PBE0-D3(BJ)/SMD//B3LYP-D4 run on Cd(OH)(H₂O)₂-TeH + H₂O₂ reaction in water (Cd–Te bond oxidation, cluster model of CdTe), 3 further explicit waters, etchant at 1 mol/L, multistep oxidation (remark: this method missed its lab check; a structure keeps a stray imaginary mode; includes the metal's uptake of water; the metal may hold too few waters) finished: Gibbs energy of the sixth intermediate relative to the separated reactants (with the bond whole and a new group other than water on the metal after the oxidant has split, 25 °C) = -186.3 kJ/mol, Gibbs energy of the seventh transition state relative to the separated reactants (Cd-O forms and Cd-Te breaks, 25 °C) = -150.9 kJ/mol, G_rel of the product complex (25 °C, reference: infinitely separated reactants) = -164.4 kJ/mol